iron tin germanide (Fe$_2$SnGe) [Fm-3m], at the lattice parameters of Fe$_2$AlGe by PBEsol+SOC → electronic density of states near the Fermi level (within about 0.2 eV) 0.578 states/eV per atom, largest atomic spin magnetic moment 0.000 Bohr magnetons
BaMoAsO$_6$ [P312] by PBEsol → electronic density of states near the Fermi level (within about 0.2 eV) 0.239 states/eV per atom, largest atomic spin magnetic moment 0.000 Bohr magnetons
intermetallic Nb$_4$Mn [I4/m], (001) biaxial strain, ε = +3% by HISS → electronic density of states near the Fermi level (within about 0.2 eV) 0.647 states/eV per atom, strain energy E$_s$ 24.23 meV/atom, average in-plane stress (tensile positive) 7.989 GPa
intermetallic HgRhNiIn [F-43m] by HSE06 → electronic density of states near the Fermi level (within about 0.2 eV) 0.482 states/eV per atom, average Fermi velocity 5.871 10⁵ m/s, elastic stiffness constant C$_{11}$ 113.0 GPa, elastic stiffness constant C$_{12}$ 169.2 GPa, elastic stiffness constant C$_{44}$ 67.63 GPa
CsPtH2 [Cmcm] by r2SCAN+D3(BJ) (remark: doubtful: the k-mesh, or the interpolation on it, may be too coarse) → electronic density of states near the Fermi level (within about 0.2 eV) 0.077 states/eV per atom
strontium titanium nitride (SrTiN$_2$) [R-3m] by WC → electronic density of states near the Fermi level (within about 0.2 eV) 0.054 states/eV per atom
LaAuGa6 [P4/mmm], at 15 GPa by r2SCAN+SOC → electronic density of states near the Fermi level (within about 0.2 eV) 0.235 states/eV per atom
intermetallic Ta$_3$Sn [Pm-3n] by HSE06 (remark: doubtful: the k-mesh, or the interpolation on it, may be too coarse) → electronic density of states near the Fermi level (within about 0.2 eV) 0.816 states/eV per atom
intermetallic VRe [Pm-3m] by HSE06 → electronic density of states near the Fermi level (within about 0.2 eV) 0.312 states/eV per atom, average Fermi velocity 4.732 10⁵ m/s
intermetallic LiTi$_2$Ir$_3$ [P4/mmm] by LAK → electronic density of states near the Fermi level (within about 0.2 eV) 0.307 states/eV per atom
Zr2VAl3 [R-3m], +2.4% uniaxial strain along [0001] by r2SCAN+SOC → electronic density of states near the Fermi level (within about 0.2 eV) 0.732 states/eV per atom, largest atomic spin magnetic moment 1.427 Bohr magnetons, magnitude of the largest atomic orbital magnetic moment 0.040 Bohr magnetons
ZrP$_2$ (zirconium diphosphide) [P6/mmm] by r2SCAN → electronic density of states near the Fermi level (within about 0.2 eV) 0.525 states/eV per atom, average Fermi velocity 7.770 10⁵ m/s
Pb$_5$C$_2$Ge$_3$ [Cm] by PBEsol → electronic density of states near the Fermi level (within about 0.2 eV) 0.163 states/eV per atom
Ni5SnSb [P4/mmm] by vdW-DF3-opt1 → electronic density of states near the Fermi level (within about 0.2 eV) 0.520 states/eV per atom
intermetallic Ba$_2$CoGa [R3m], +1% uniaxial strain parallel to [11-20] by PBEsol → electronic density of states near the Fermi level (within about 0.2 eV) 1.165 states/eV per atom, strain energy E$_s$ 0.037 meV/atom, stress along the uniaxial loading direction (positive for tension) 0.059 GPa
barium lanthanum cobalt sulfide (BaLaCoS$_4$) [I4mm] by PBEsol+SOC → electronic density of states near the Fermi level (within about 0.2 eV) 0.477 states/eV per atom